First-principles data

Crystal & Symmetry & Case & Functional & Result \\
\hline
Ru2NiAl3 & Pmmm, #47 & uniaxial ε_[100] = +2.25%, ε⊥ = 0 & DFT-LDA & density of states N(E) averaged over approximately EF ± 0.4 eV 0.378 states/eV per atom \\
In3GaSe3S & P3m1 & - & PET-OMat-S+D3(BJ) (machine-learned potential) & lowest optical phonon frequency at Γ (imaginary shown as negative) 18.21 cm-1 \\
LiInCl4 & R-3m, #166 & - & PET-OMAD-S (machine-learned potential) & mean atomic volume 22.3 Å^3/atom \\
Pb2LaPS6 & C2/m, #12 & - & PET-MAD-S 1.6 (machine-learned potential) & mean atomic volume 24.1 Å^3/atom \\